{"compound": "Ru(0001) with 1 ML of H in fcc sites", "system": "N atom (bonded to 2 H and N) of intact adsorbed N2H4, adsorbed at a surface density of 0.99 × 10¹⁴ per cm²", "method": "PBEsol ΔSCF on r2SCAN+rVV10 geometries", "remark": "not checked against measurements", "N 1s core-level shift relative to N bonded to 2 H and one N in gas-phase N2H4 after adding the work function of the adsorbate-free surface [eV]": -1.22}
{"compound": "RhCl(PF3)2 + SiH3 → Rh(PF3)2 + SiH3Cl (abstraction, gas phase)", "method": "ωB97X-D3(BJ)", "change in entropy from reactants to products at 298 K and 1 bar [J/(mol K)]": 9.9, "reaction zero-point energy change ΔE_ZPE [kJ/mol]": 6.4}
{"compound": "CaSi", "space_group": "Cmcm", "system": "interstitial C", "method": "DFT (r2SCAN)", "remark": "not checked against measurements", "formation energy relative to the most stable C site in the extreme Ca-rich limit, where a native defect has zero formation energy [eV]": 0.85, "formation energy relative to the most stable C site in the extreme Si-rich limit, where a native defect has zero formation energy [eV]": 0.00, "formation energy relative to the most stable C site, at the midpoint of the chemical potential range [eV]": 0.00}
{"compound": "C", "space_group": "Fd-3m", "system": "In on C's site, charge +1, 2 unpaired electrons, no free-carrier scattering, 1e20 defects/cm³", "method": "PBEsol (partly with r2SCAN force constants) + T-matrix and Boltzmann transport", "remark": "the same calculation in r2SCAN missed its lab check on dopants that give free carriers; leaves out scattering by the defect's spin or reorientation; rough, as its spin state depends on the k-points", "lattice thermal conductivity (LTC) at T = 200 K [W m-1 K-1]": 501, "lattice thermal conductivity (LTC) at T = 400 K [W m-1 K-1]": 344, "lattice thermal conductivity (LTC) at T = 600 K [W m-1 K-1]": 325}
{"compound": "Ti-substituted Hf0.5Zr0.5O2 (monoclinic, P21/c) with a Ti cation fraction of 12.5%", "system": "fully relaxed, single Hf14Zr14Ti4O64 SQS", "method": "r2SCAN+rVV10", "remark": "not checked against measurements", "total energy relative to the ferroelectric orthorhombic phase (Pca21) [meV per formula unit]": -44.3}
{"compound": "SiC", "space_group": "P63mc", "system": "Ni on Si's site at the C core of the basal 90° Shockley partial, 4H polytype, Burgers vector 1/3⟨1-100⟩, line along ⟨11-20⟩, glide plane (0001), core structure: glide set, with the double-period reconstruction, one defect per 12.3 Å of line", "method": "DFT (r2SCAN)", "remark": "not checked against measurements", "core-site defect level (0/-1) above bulk E_v [eV]": 1.02, "core-site defect level (-1/-2) above bulk E_v [eV]": 2.25, "charge transition level ε(+1/0) in the bulk, relative to the VBM [eV]": 0.33, "charge transition level ε(0/-1) in the bulk, relative to the VBM [eV]": 0.77, "charge transition level ε(-1/-2) in the bulk, relative to the VBM [eV]": 2.13}
{"compound": "F adatom on freestanding monolayer 1T-SnS2", "method": "rev-vdW-DF2", "remark": "the same atoms are lower as another defect; such values missed their lab check", "ε(+1/-1) − E_v [eV]": 0.88, "E_c − ε(+1/-1) [eV]": 0.61, "absolute (+1/-1) transition level (vacuum level = 0) [eV]": -6.07}
{"compound": "perovskite SrTiO3", "system": "(110) film clamped to the lattice of SrMoO3, space group Cc, pseudocubic axes a ≤ b", "method": "DFT (LDA)", "remark": "not checked against measurements; the cell is polar, so this may be a frozen ferroelectric's response; omits the quantum motion that keeps real SrTiO3 non-polar", "ionic dipole moment per unit volume from formal charges [μC/cm²]": 15.2}
{"compound": "CuAu-ordered GaAlAs2", "system": "silver atom occupying an aluminum lattice site (Ag_Al), chemically ordered alloy", "method": "hybrid DFT (HSE06)", "remark": "a charge may not be stable", "maximum stable charge state [e]": 1}
{"compound": "amorphous In-Ga-Zn-O (In:Ga:Zn = 2:3:1)", "system": "O atom (bonded to 2 In, 1 Ga and 1 Zn at 1.87 to 2.31 Å), sample 1, generated by quenching, no defect introduced", "method": "HSE06 on r2SCAN geometries", "remark": "such values missed their lab check; a learned potential made the glass", "¹⁷O C_Q [MHz]": 3.45}
{"compound": "clean α-Al2O3(0001)", "system": "intact adsorbed W(CO)6, adsorbed at a surface density of 0.73 × 10¹⁴ per cm²", "method": "r2SCAN on r2SCAN+rVV10 geometries", "change in the vacuum energy level from the adsorbate-free to the adsorbate-covered surface [eV]": -1.40}
{"compound": "aminated monoclinic HfO2(001), with 3.8 bridging NH2 and 3.8 bridging OH per nm²", "system": "Cl atom (in Cl3Hf; bonded to Hf, and to Hf of the surface; accepting an H bond from N) of the adsorbed product of the step N-H* + HfCl4 → N-HfCl3* + HCl, coverage 0.95 per nm²", "method": "HSE06 ΔSCF on r2SCAN+rVV10 geometries", "remark": "not checked against measurements; the surface is metastable, as it has a lower form; the product may have lower forms", "Cl 2p3/2 binding energy minus that of Cl bonded to Hf in gaseous HfCl4 [eV]": -3.01}
{"compound": "L12 Ni3Si", "system": "Fuchs–Sondheimer p = 0, no grain-boundary scattering, averaged over orientations", "method": "RPBE + a Boltzmann size-effect model", "remark": "not checked against measurements; its bulk resistivity comes from a calculation that missed its lab check", "ρ(295 K) of a square wire, w = h = 5 nm [μΩ cm]": 106, "ρ(295 K) of a square wire, w = h = 10 nm [μΩ cm]": 75.4, "ρ(295 K) of a square wire, w = h = 20 nm [μΩ cm]": 59.7, "ρ(295 K) of a square wire, w = h = 50 nm [μΩ cm]": 49.8}
{"compound": "Li2MgIn", "space_group": "Fm-3m", "method": "TASK", "remark": "not checked against measurements", "resistivity–mean free path product, constant-λ approximation [×10⁻¹⁶ Ω m²]": 12.5}
{"compound": "amorphous SiO2 surface bearing 4.1 OH groups per nm²", "system": "MoCl5 adsorbed on a full inhibitor layer of butylphosphonic acid (bound by BuPO3H2 + OH* → PC4H10O3* + H2O; 3.4 per nm²), less one molecule per cell,, simulation cell cross-section 1.45 nm²", "method": "rev-vdW-DF2//r2SCAN+rVV10", "remark": "not checked against measurements; one patch of a glass that a learned potential made; the slab has a lower form", "E_ads of the molecule (negative = bound) [eV]": -1.53}
{"compound": "amorphous In-Ga-Zn oxide (In:Ga:Zn = 10:1:1)", "system": "In atom (bonded to 6 O; 2.70 Å from the defect) at interstitial H (charge -1; as a hydroxyl; nearest metals In at 2.4 Å, In at 2.5 Å, In at 2.6 Å, In at 2.7 Å and In at 2.9 Å)", "method": "DFT (r2SCAN)", "remark": "not checked against measurements; a learned potential made the glass; the structure isn't a minimum in HSE06; it may ionize in a larger cell; metals trap two of the electrons, and in HSE06 such forms are almost never as stable as charge +1; includes a lasting rearrangement of the glass; without the cell's charged background, about 0.2 eV higher per unit of positive charge; with the core hole its sign may differ", "initial-state In 1s core-level shift (CLS) from the mean In binding energy in the defect-free film [eV]": 0.21, "In 1s BE shift (initial state only, same atom, defective minus pristine) [eV]": 0.24}
{"compound": "B4 ZnO", "system": "vacancy-copper pair (V_Zn–Cu_Zn), charge 0, spin 3/2, about C1 symmetry, nucleus: Zn with 4 O at 1.94 to 2.01 Å, 4.57 Å from the atom with the most spin", "method": "PBEsol on HSE06 geometries", "remark": "another electronic state than HSE06's; sensitive to the k-mesh; the isotropic part lacks core polarization", "a_iso(⁶⁷Zn) [MHz]": -4.04, "axial component (A∥ − A_iso)/2 of the ⁶⁷Zn hyperfine tensor [MHz]": -0.41}
{"compound": "slab model of the orthorhombic Pca21 ZrO2 (001) surface (free-standing, 6 cation layers)", "system": "polar axis along c, NH substituted for O, 2 per face per 27 Å² cell, face polarity as cut", "method": "r2SCAN+rVV10", "remark": "not checked against measurements; the film left that phase as it relaxed, and what it became depends on the search", "⟨M–N⟩ bond length of 4-coordinated N at the negative polar (P⁻) termination [Å]": 2.20, "mean atoms-in-molecules (AIM) charge per N atom bonded to 4 cations at the negative (P−) polar face [e]": -1.69, "mean metal–NH2 distance for NH2 bonded to 2 metal atoms at the negative polar face [Å]": 2.36, "mean net charge from Bader analysis of NH2 with 2 cation neighbours on the polarisation's negative face [e]": -0.68, "⟨M–O⟩ bond length of 2-coordinated O at the negative polar (P⁻) termination [Å]": 2.03, "mean atoms-in-molecules (AIM) charge per O atom bonded to 2 cations at the negative (P−) polar face [e]": -1.29}
{"compound": "the reaction CH3NH* → CH3* + NH* on Co(0001)", "method": "rev-vdW-DF2", "remark": "not checked against measurements", "surface reaction energy ΔE, each adsorbate in its own cell [eV]": -0.63}
{"compound": "CaRh3B2", "space_group": "P6/mmm", "system": "after r2SCAN structural relaxation", "method": "r2SCAN+SOC + Boltzmann transport with a constant relaxation time", "remark": "the same calculation in r2SCAN missed its lab check on Hall coefficients for a constant mean free path; a component's sign depends on the scattering that is assumed", "ordinary low-field Hall coefficient R_H for B ∥ a at 295 K (negative for electrons) [×10⁻¹⁰ m³/C]": 3.62, "normal Hall coefficient at 295 K in a weak magnetic field parallel to c (negative for n-type conduction) [×10⁻¹⁰ m³/C]": 3.36, "ordinary ⟨R_H⟩ (295 K, B → 0, orientation average) [×10⁻¹⁰ m³/C]": 3.53}
{"compound": "unsupported (11-20) nanosheet of 10 cation layers taken from the wurtzite polymorph of GaN (P6_3mc)", "system": "3 H2O adsorbed on each surface per 29 Å² cell", "method": "r2SCAN+rVV10", "remark": "not checked against measurements; some molecules are loosely bound and turn easily; sensitive to the arrangement of H", "mean net charge per OH from Bader analysis (bound to 1 cation, higher-vacuum-level face) [e]": -0.66}
{"compound": "Te-doped 3C-SiC (F-43m) with 3.12% of the Si sites substituted (1.5×10²¹ cm⁻³)", "system": "periodic doping, neutral charge state, lattice vectors held at pristine r2SCAN values, -43m symmetry at the dopant, SOC off", "method": "HSE06 on r2SCAN geometries", "remark": "not checked against measurements", "theoretical host bandgap before doping [eV]": 2.223}
{"compound": "decomposition of surface-bound HCHO to surface-bound HCO and hydrogen adatom on Pt(111)", "method": "harmonic transition-state theory on RPBE//rev-vdW-DF2", "remark": "the reactant is unbound in this method, so this means little", "log10 of the forward rate constant in s⁻¹ at 200 °C": 12.5, "log10 of the forward rate constant in s⁻¹ at 300 °C": 12.6, "log10 of the forward rate constant in s⁻¹ at 400 °C": 12.6}
{"compound": "Si(001)(2×1)-H", "system": "cell's unreacted Si-H bonds (14, held in place) around the step BH3(g) + H* → BH2* + H2(g) (at a surface Ge atom next to Si), supercell cross-section 2.4 nm²", "method": "PBEsol Born charges", "remark": "not checked against measurements; the product may have lower forms; rough, from few k-points", "total IR absorption intensity of these bonds' stretches in the step's product state (E-field along the surface normal) [km/mol]": 174}